DFT results

At the r2SCAN level, interstitial O in amorphous InGaZnO4 of low density (5.24 g/cm³) (mean over sites) (remark: a learned potential made the glass; not checked against measurements, and a related check on crystals missed; the RPA puts such levels lower in energy) shows a transition level below conduction band (0/-2) of 0.90 eV. According to HISS, O vacancy in amorphous In–Ga–Zn–O with a cation ratio In:Ga:Zn of 2:1:3 (N = 162 atoms, sample 4) (remark: a learned potential made the glass; not checked against measurements; corrected for the glass's own relaxation) has a transition level below conduction band (+2/0, between each charge's most stable site) of -0.38 eV. According to HSE06 (relaxed in HSE06), H interstitial in 1:1:2 (In:Ga:Zn) amorphous In-Ga-Zn oxide (N = 162 atoms, sample 2) (remark: a learned potential made the glass; not checked against measurements; the RPA puts such levels lower in energy) has a transition level below conduction band (+1/-1, between each charge's most stable site, counting only the hydride at -1) of -0.53 eV and a transition level below conduction band (+1/-1, between each charge's most stable site) of -0.11 eV. According to r2SCAN, a self-trapped hole center in the peroxide configuration (q = +2) in amorphous In-Ga-Zn oxide (1:2:1 cation ratio) (within a few Å of a VBM O site, initial bond lengths: O–Ga 1.78 Å, O–Zn 1.96 Å, O–In 2.02 Å) (remark: a learned potential made the glass; not checked against measurements, and a related check on crystals missed; one site in one model; includes a lasting rearrangement of the glass) has a transition level below conduction band (+2/0) of 1.40 eV and a transition level above valence band (+2/0) of 0.24 eV. At the HSE06 (relaxed in HSE06) level, an O vacancy holding one H in amorphous Ga-Zn oxide (Ga:Zn = 5:1) (mean over sites) (remark: a learned potential made the glass; not checked against measurements; the RPA puts such levels lower in energy) shows a transition level below conduction band (+1/-1) of -0.07 eV and a transition level below conduction band (+1/-1, after any downhill hop at each charge) of -0.16 eV. According to DD-PBE0, interstitial O$_2$ in amorphous In-Zn-O (In:Zn = 5:1) (at a site beside a void where it rests at charge 0 as a triplet O2 molecule, with O bonded to In at 2.37 Å, In at 2.44 Å, and O bonded to no metal) (remark: a learned potential made the glass; not checked against measurements, and a related check on crystals missed; one site in one model; includes a lasting rearrangement of the glass) has a transition level below conduction band (0/-1) of 0.63 eV and a transition level below conduction band (-1/-2) of 0.01 eV. At the HSE06 (relaxed in HSE06) level, F on O's site in amorphous In-Ga oxide (In:Ga = 3:1) (mean over sites) (remark: a learned potential made the glass; not checked against measurements; some sites trap no further electrons; some of its traps are shallow in r2SCAN, and may ionise in a larger cell) shows a transition level below conduction band (+1/-1) of -1.25 eV. According to HSE06 (relaxed in HSE06), a V_O+2H complex in a-InGaO (In:Ga = 1:1) (mean across sites) (remark: a learned potential made the glass; not checked against measurements; the RPA puts such levels lower in energy) has a transition level below conduction band (+2/0) of -0.42 eV and a transition level below conduction band (+2/0, after any downhill hop at each charge) of -0.39 eV. According to DD-PBE0, amorphous indium zinc oxide (1:3 In:Zn) with one O replaced by N (at an O site with original Zn–O bonds of 1.92 and 2.15 Å and In–O bonds of 2.17 and 2.43 Å) (remark: a learned potential made the glass; not checked against measurements, and a related check on crystals missed; a single hole may be bound too weakly; one site in one model; includes a lasting rearrangement of the glass) has a transition level below conduction band (+1/0) of 0.87 eV, a transition level below conduction band (0/-1) of 1.28 eV, a transition level above valence band (+1/0) of 1.92 eV and a transition level above valence band (0/-1) of 1.50 eV. At the HSE06 level, hydrogen interstitial (H_i) in amorphous In-Ga oxide with In:Ga = 1:5 (N = 180 atoms, sample 5) (remark: a learned potential made the glass; not checked against measurements; the RPA puts such levels lower in energy) shows a transition level below conduction band (+1/-1, between each charge's most stable site, counting only the hydride at -1) of -0.45 eV and a transition level below conduction band (+1/-1, between each charge's most stable site) of -0.41 eV. At the DD-PBE0 level, amorphous indium zinc oxide (1:5 In:Zn) with one O replaced by F (at an O site with original Zn–O bonds of 2.00 and 2.11 Å and In–O bonds of 2.15 and 2.21 Å) (remark: a learned potential made the glass; not checked against measurements; one site in one model) shows a transition level below conduction band (+1/-1) of -0.50 eV. At the HISS level, an O vacancy in amorphous In-Zn oxide (In:Zn = 2:1) (168-atom sample no. 3) (remark: a learned potential made the glass; not checked against measurements; corrected for the glass's own relaxation) shows a transition level below conduction band (+2/0, between each charge's most stable site) of -0.25 eV.